Rb2O2 (Immm), (101) surface, ending in Rb over 2 O, from the bulk band edges by r²SCAN (remark: The ionisation energy lies outside the usual range, so it may be wrong) => valence band maximum below the vacuum level 1.75 eV
cubic NbRhGe (F-43m, No. 216), germanium vacancy defect by r2SCAN with HSE06 band edges (remark: further charges may be stable) => zero-phonon line energy E_ZPL for capture of a hole by the defect with charge +1 0.69 eV, structural relaxation energy after a defect of charge +1 captures a hole 0.10 eV, peak emission energy E_em for hole capture at charge +1 (if radiative) 0.59 eV, 300 K emission peak width (FWHM) for capture of a VBM hole by the +1 charge state 0.17 eV
hexagonal FeWN2 (P6_3/mmc, No. 194), (10-14) slab, N termination above N and Fe2W2 by r²SCAN => E_surf 2.35 J/m^2
β-SnSe, antimony-for-tin substitution by r2SCAN+rVV10 with HSE06 band edges (remark: By its imaginary polar vibration the perfect crystal would distort at 0 K, and these numbers are for the undistorted form) => donor level (+1/0) above E_v 0.48 eV, donor ionization energy (+1/0) 0.00 eV
AuOF (R-3), O vacancy by r2SCAN with HSE06 band edges (remark: further charges may be stable) => zero-phonon line energy E_ZPL for capture of a hole by the defect with charge -1 2.68 eV, structural relaxation energy after a defect of charge -1 captures a hole 0.21 eV, mean phonon energy ħω for hole capture at q = -1 41 meV, classical hole capture barrier (q = -1) 7.33 eV, peak emission energy E_em for hole capture at charge -1 (if radiative) 2.47 eV, 300 K emission peak width (FWHM) for capture of a VBM hole by the -1 charge state 0.27 eV
α-Al2O3, chlorine-for-oxygen substitution neighboring a zinc-for-aluminum substitution by r²SCAN => double donor level (+2/+1) above E_v -0.21 eV, donor level (+1/0) above E_v 0.22 eV
orthorhombic ZnScInS4 (Imma, No. 74), (110) slab, a half layer of Zn termination above ScInS4, from the bulk band edges by HSE => valence band maximum below the vacuum level 6.76 eV
beta-SiC, aluminum-for-silicon substitution neighboring a phosphorus-for-silicon substitution by HSE => complex binding energy (Al_Si[-1] + P_Si[+1] -> (Al_Si–P_Si)[0], energy cost of separating the pair) 0.49 eV